1. gas-phase dissociative ionization e⁻ + SeMe(NEt2) → Se(NEt2)⁺ + CH3 + 2 e⁻: PBE0-D3(BJ)//ωB97X-D3(BJ) (remark: not checked against measurements) thermochemical threshold energy at 0 K 9.67 eV